When a Hf atom (in C9H16HfN2; bonded to 2 N and 6 C, and to 2 O of the surface) of the adsorbed product of the step O-Hf(C5H5)(NMe2)2* + O → O-Hf(C5H5)(NMe2)(NMeCH2)* + OH (earlier: HfCp(NMe2)3 binds at O-H and loses NMe2 as HNMe2) on hydroxylated m-HfO2(-111) with terminal and bridging OH coverages of 2.3 and 2.3 nm⁻² (surface coverage 0.76 nm⁻²) is calculated with r²SCAN ΔSCF on r²SCAN+rVV10 geometries (remark: its lab check passed, but had no case like this; the product may have lower forms; less sure for a transition metal in a compound), the XPS chemical shift of Hf 4f7/2 from the substrate component is -0.39 eV, the Hf 4f7/2 initial-state shift vs. the substrate line is -0.15 eV and the final-state (screening) contribution to the Hf 4f7/2 binding energy shift from the substrate line is -0.24 eV.